crystal; space group; method; result; experiment
MnFe5Si4; #12; r2SCAN; formation energy -0.26 eV per atom; -
BaSi2; P4332; r2SCAN; "volumetric mass density 4.21 g/cc; energy above the lowest-energy combination of other phases 22 meV/atom; cohesion energy 4.22 eV per atom"; BaSi2 (orthorhombic BaSi2 type, Pnma): density = 3.54 g/cm³